Simulation summary

MoHg₆P₁₃Te (space group #147) by r²SCAN+rVV10 → calculated band-gap energy 0.00 eV
HfTaN3 (space group R3c) by HSE06 → calculated band-gap energy 2.76 eV